Computed values

Calculations on a lone copper adatom at a B step on Cu(111) whose edge has zinc in every second site with transition-state theory on RPBE with r2SCAN+rVV10's prefactor (remark: the same calculation in r2SCAN+rVV10 missed its lab check on barriers; the added element's arrangement is assumed; the prefactor is assumed, and may be tenfold off; only a scale, as the barrier is under 3 kT) yield an exchange rate per path for step descent at 250 °C of 1.1e+11 s⁻¹ and an exchange rate per path for step descent at 400 °C of 2.1e+11 s⁻¹.
With transition-state theory on PBEsol, we obtain for Ru/Ru(0001), single adatom at a B-type step (remark: the same calculation in r2SCAN+rVV10 missed its lab check on barriers; functionals disagree on its spin; the prefactor is assumed, and may be tenfold off) an exchange rate per path for step descent at 25 °C of 63 s⁻¹, an exchange rate per path for step descent at 100 °C of 9100 s⁻¹, an exchange rate per path for step descent at 250 °C of 2.6e+06 s⁻¹ and an exchange rate per path for step descent at 400 °C of 6.1e+07 s⁻¹.
With transition-state theory on PBEsol with r2SCAN+rVV10's prefactor, we obtain for a lone iridium adatom at a B step on Ir(111) whose edge has germanium in every second site (remark: the same calculation in r2SCAN+rVV10 missed its lab check on barriers; the adatom is metastable, as it's lower once it enters or rearranges the surface; the added element's arrangement is assumed; the prefactor is assumed, and may be tenfold off; only a scale, as the barrier is under 3 kT) an exchange rate per path for step descent at 250 °C of 1.4e+11 s⁻¹ and an exchange rate per path for step descent at 400 °C of 2.6e+11 s⁻¹.